Calculated properties

Task: estimate the r²SCAN+rVV10 result for a C atom (bonded to 2 H, C and Al; one of 3 alike) of intact adsorbed AlEt3 on hydroxylated α-Al2O3(0001) (15.3 bridging OH/nm²) (coverage 0.73 per nm²).
Answer: C-H bond distance 1.10 Å, bonded C–C distance 1.54 Å, C-Al bond distance 2.01 Å and height z (z = 0 at the top heavy atom of the adsorbate-free surface) 2.8 Å

Q: What does r²SCAN+rVV10 give for a C atom (in C4H10AlO; bonded to 3 H and Al) of reacted AlMe2(OiPr) (split into C4H10AlO (on Mo and O) and CH3 (on Mo)) on Mo(110) slab with a p(2×1) array of O adatoms in threefold-coordinated hollows (½ monolayer) (coverage 0.89 per nm²) (remark: other products may be lower)?
A: The C-H bond distance is 1.09 Å, the C-Al bond distance is 1.93 Å and the height z (z = 0 at the top heavy atom of the adsorbate-free surface) is 3.1 Å.

Q: What does r²SCAN+rVV10 give for a C atom (in C2H6Ga; bonded to 3 H and Ga; one of 2 alike) of the adsorbed product of the step O-H* + GaMe3 → O-GaMe2* + CH4 on hydroxylated w-ZnO(0001) with a bridging OH coverage of 5.6 nm⁻² (coverage 0.92 per nm²) (remark: the slab has an unscreened polarization field; the product may have lower forms)?
A: The C-H bond distance is 1.09 Å, the C-Ga bond distance is 1.97 Å and the height z (z = 0 at the top heavy atom of the adsorbate-free surface) is 2.8 Å.

Task: estimate the r²SCAN+rVV10 result for a C atom (bonded to 2 H and 2 C; one of 2 alike) of intact adsorbed BuSH on pristine Ru(0001) (coverage 0.99 per nm²) (remark: at best metastable, as a reacted form is lower).
Answer: C-H bond distance 1.10 Å, bonded C–C distance 1.52 Å and height z (z = 0 at the top heavy atom of the adsorbate-free surface) 3.9 Å

Task: estimate the r²SCAN+rVV10 result for a C atom (in C2H6Si; bonded to 3 H and Si; C-Si 1.86 Å) of the adsorbed product of the step O-H* + O-SiMe2(NMe2)* → (O)2SiMe2* + HNMe2 (earlier: SiMe2(NMe2)2 binds at O-H and loses NMe2 as HNMe2) on am-InGaZnO4 with a surface OH concentration of 6.9 per nm² (coverage 0.86 per nm²) (remark: one small patch, and a learned potential made the glass; the surface is metastable, as it has a lower form; the product may have lower forms).
Answer: C-H bond distance 1.09 Å and height z (z = 0 at the top heavy atom of the adsorbate-free surface) 2.2 Å

Task: estimate the r²SCAN+rVV10 result for a C atom (in C5H8O2; bonded to 3 H and C; one of 2 alike) of reacted acetylacetone (enol) (turned into C6H11O2 (with CH3 from the slab, on Si)) on α-cristobalite SiO2(101) surface with 2.4 OSi(CH3)3 and 2.4 OH groups per nm² (coverage 0.61 per nm²) (remark: one of several forms of this termination; other products may be lower).
Answer: C-H bond distance 1.09 Å, bonded C–C distance 1.49 Å and height z (z = 0 at the top heavy atom of the adsorbate-free surface) -1.4 Å

Task: estimate the r²SCAN+rVV10 result for a C atom (bonded to 3 H and In) of intact adsorbed InMe3 on clean AlN(10-10) slab (coverage 1.08 per nm²) (remark: partly dissociated, with a bond stretched by over 18%; at best metastable, as a reacted form is lower).
Answer: C-H bond distance 1.09 Å, C-In bond distance 2.15 Å and height z (z = 0 at the top heavy atom of the adsorbate-free surface) 3.6 Å

Q: What does r²SCAN+rVV10 give for a surface C atom (bonded to 3 H, and to C of the adsorbate; 2.1 Å above the adsorbate-free surface's top heavy atom) beside reacted CO2 (turned into C2H3O2 (with CH3 from the slab, on Si)) on Si(111), with one CH3 on each top Si atom (coverage 0.87 per nm²) (remark: other products may be lower)?
A: The C-H bond distance is 1.09 Å and the length of the C–C bond to the adsorbate is 1.50 Å.

Task: estimate the r2SCAN result for a hydrogen–carbon defect pair (H_i–C_i) in 4H-SiC (P63mc) (4H polytype, charge +1, Cs symmetry).
Answer: C-H bond distance at the defect site 1.092 Å and total spin moment m_spin 0 Bohr magnetons

Task: estimate the r²SCAN+rVV10 result for a C atom (in CHO2; bonded to H and 2 O) of reacted HCOOH (split into CHO2 (on Hf) and H (on O)) on hydroxylated monoclinic HfO2(-111) slab carrying 2.3 terminal OH groups, 2.3 bridging OH groups and 2.3 H2O molecules per square nanometer of surface (coverage 0.76 per nm²) (remark: other products may be lower).
Answer: C-H bond distance 1.10 Å, minimum C–O bond length 1.25 Å, longest C–O bond 1.26 Å and height z (z = 0 at the top heavy atom of the adsorbate-free surface) 1.2 Å

Task: estimate the r²SCAN+rVV10 result for a C atom (in CH3AlCl; bonded to 3 H and Al) of reacted AlMeCl2 (split into CH3AlCl (on Ru) and Cl (on Al and Ru)) on clean RuAl(110) slab (coverage 1.00 per nm²) (remark: other products may be lower).
Answer: C-H bond distance 1.09 Å, C-Al bond distance 1.95 Å and height z (z = 0 at the top heavy atom of the adsorbate-free surface) 3.8 Å

Q: What does r²SCAN+rVV10 give for a C atom (bonded to H and 2 C; one of 2 alike) of intact adsorbed Pt(MeCp)Me3 on clean NiSi(010) (Pnma setting, b the shortest axis) (coverage 0.89 per nm²) (remark: the thin slab distorts; the surface is metastable, as it has a lower form; partly dissociated, with a bond stretched by over 18%; at best metastable, as a reacted form is lower)?
A: The C-H bond distance is 1.08 Å, the minimum bond distance r_min(C–C) is 1.38 Å, the d_max(C–C) is 1.43 Å and the height z (z = 0 at the top heavy atom of the adsorbate-free surface) is 3.0 Å.

Task: estimate the r²SCAN+rVV10 result for a C atom (bonded to 3 H and C; one of 8 alike) of gaseous tetraisopropoxohafnium (Hf(OiPr)4) (isolated molecule).
Answer: C-H bond distance 1.09 Å and bonded C–C distance 1.52 Å

Task: estimate the r²SCAN+rVV10 result for a C atom (bonded to 2 H, O and C; one of 5 alike) of gaseous pentaethoxotantalum (Ta(OEt)5) (isolated molecule).
Answer: C-H bond distance 1.10 Å, C-O bond distance 1.40 Å and bonded C–C distance 1.52 Å

Task: estimate the r²SCAN+rVV10 result for a C atom (bonded to H, 2 C and Zr; one of 5 alike) of gaseous (cyclopentadienyl)tris(dimethylamido)zirconium (ZrCp(NMe2)3) (isolated molecule).
Answer: C-H bond distance 1.08 Å, bonded C–C distance 1.41 Å and C-Zr bond distance 2.57 Å

Task: estimate the r²SCAN+rVV10 result for a C atom (bonded to 3 H and C; one of 3 alike) of gaseous triethylaluminium (AlEt3) (isolated molecule).
Answer: C-H bond distance 1.09 Å and bonded C–C distance 1.53 Å

Task: estimate the r2SCAN result for a hydrogen–carbon defect pair (H_i–C_As) in zinc-blende GaAs (F-43m) (charge 0, C3v symmetry).
Answer: C–H bond length at the defect (64-site supercell, single k-point) 1.110 Å and total spin moment m_spin 0 Bohr magnetons

Task: estimate the r²SCAN+rVV10 result for a C atom (bonded to H, 2 C and Y; C-C 1.41 Å, C-Y 2.73 Å; one of 6 alike) of gaseous tris(ethylcyclopentadienyl)yttrium (Y(EtCp)3) (isolated molecule).
Answer: C-H bond distance 1.08 Å

Q: What does r²SCAN+rVV10 give for a C atom (in C2H6N; bonded to 3 H and N; one of 2 alike) of the adsorbed product of the step SiMe3(NMe2) → SiMe3* + NMe2* on clean GaN(10-10) slab (coverage 1.01 per nm²) (remark: the product may have lower forms)?
A: The C-H bond distance is 1.10 Å, the C-N bond distance is 1.45 Å and the height z (z = 0 at the top heavy atom of the adsorbate-free surface) is 2.4 Å.

Q: What does r²SCAN+rVV10 give for a C atom (bonded to 3 H and N; one of 2 alike) of intact adsorbed SiMe3(NMe2) on bare Al(111) (coverage 0.91 per nm²)?
A: The C-H bond distance is 1.09 Å, the C-N bond distance is 1.49 Å and the height z (z = 0 at the top heavy atom of the adsorbate-free surface) is 3.3 Å.

Q: What does r²SCAN+rVV10 give for a C atom (bonded to 2 H, C and P) of gaseous butylphosphonic acid (BuPO3H2) (isolated molecule)?
A: The C-H bond distance is 1.09 Å, the bonded C–C distance is 1.53 Å and the C-P bond distance is 1.79 Å.

Q: What does r²SCAN+rVV10 give for a C atom (bonded to H and 2 C; one of 4 alike) of intact adsorbed CoCp2 on bare (001) surface of C54-TiSi2 (coverage 0.64 per nm²) (remark: the thin slab distorts; the surface is metastable, as it has a lower form; partly dissociated, with a bond stretched by over 18%)?
A: The C-H bond distance is 1.08 Å, the minimum bond distance r_min(C–C) is 1.40 Å, the d_max(C–C) is 1.41 Å and the height z (z = 0 at the top heavy atom of the adsorbate-free surface) is 4.4 Å.

Task: estimate the r²SCAN+rVV10 result for a C atom (in C6H18HfN3; bonded to 3 H and N; C-N 1.47 Å; one of 5 alike) of the adsorbed product of the step Hf(NMe2)4 → Hf(NMe2)3* + NMe2* on pristine Ir(111) (coverage 0.98 per nm²) (remark: the product may have lower forms).
Answer: C-H bond distance 1.10 Å and height z (z = 0 at the top heavy atom of the adsorbate-free surface) 2.9 Å

Q: What does r²SCAN+rVV10 give for a C atom (in CH3; bonded to 3 H, and to Si of the surface) of reacted AlHMe2 (split into CH3Al (on Co and Si), H (on Co and Si) and CH3 (on Si)) on pristine CoSi2(111) terminated by a complete Si–Co–Si triple layer (coverage 0.91 per nm²) (remark: other products may be lower)?
A: The C-H bond distance is 1.09 Å, the r(C_ads–Si_surf) is 1.89 Å and the height z (z = 0 at the top heavy atom of the adsorbate-free surface) is 1.9 Å.

Q: What does r²SCAN+rVV10 give for a C atom (in C2H3O2; bonded to 3 H and C) of reacted acetic acid (split into C2H3O2 (on Zr) and H (on O)) on clean monoclinic ZrO2(-111) surface (coverage 0.75 per nm²) (remark: other products may be lower)?
A: The C-H bond distance is 1.09 Å, the bonded C–C distance is 1.50 Å and the height z (z = 0 at the top heavy atom of the adsorbate-free surface) is 3.0 Å.

Task: estimate the r²SCAN+rVV10 result for a C atom (in CH5InN; bonded to 3 H and In) of the adsorbed product of the step N-InMe2* + NH3 → N-InMe(NH2)* + CH4 (earlier: InMe3 binds at N-H and loses Me as CH4) on β-Si3N4(0001) surface with 6.0 NH2 and 6.0 NH groups per nm² (coverage 0.67 per nm²) (remark: the product may have lower forms).
Answer: C-H bond distance 1.09 Å, C-In bond distance 2.19 Å and height z (z = 0 at the top heavy atom of the adsorbate-free surface) 2.3 Å

Task: estimate the r²SCAN+rVV10 result for a C atom (bonded to H, 2 C and Ru, and to Rh of the surface) of intact adsorbed Ru(EtCp)2 on pristine Rh(111) (coverage 1.01 per nm²) (remark: partly dissociated, with a bond stretched by over 18%).
Answer: C-H bond distance 1.12 Å, bonded C–C distance 1.44 Å, C-Ru bond distance 2.30 Å, r(C_ads–Rh_surf) 2.33 Å and height z (z = 0 at the top heavy atom of the adsorbate-free surface) 2.4 Å

Task: estimate the PBEsol at r²SCAN's lattice result for interstitial C next to interstitial H in C (Fd-3m) (charge +1, Cs symmetry).
Answer: C-H bond distance at the defect site 1.028 Å

Task: estimate the r²SCAN+rVV10 result for a C atom (bonded to 3 H and C) of intact adsorbed HexSH on bare TiN(100) (coverage 0.86 per nm²).
Answer: C-H bond distance 1.09 Å, bonded C–C distance 1.52 Å and height z (z = 0 at the top heavy atom of the adsorbate-free surface) 3.5 Å

Q: What does r²SCAN+rVV10 give for a C atom (in CH3; bonded to 3 H, and to 3 Cu of the surface; one of 2 alike) of reacted InMe3 (split into CH3In (on Cu) and 2 × CH3 (on Cu)) on pristine Cu(111) (coverage 1.14 per nm²) (remark: other products may be lower)?
A: The C-H bond distance is 1.10 Å, the shortest adsorbate–surface C–Cu distance is 2.18 Å, the max. C-Cu bond length (adsorbate-substrate) is 2.24 Å and the height z (z = 0 at the top heavy atom of the adsorbate-free surface) is 1.7 Å.

Task: estimate the r²SCAN+rVV10 result for a C atom (in C2H6N; bonded to 3 H and N; one of 2 alike) of the adsorbed product of the step SiMe3(NMe2) → SiMe3* + NMe2* on pristine Pd(111) (coverage 0.95 per nm²) (remark: the product may have lower forms).
Answer: C-H bond distance 1.10 Å, C-N bond distance 1.47 Å and height z (z = 0 at the top heavy atom of the adsorbate-free surface) 2.6 Å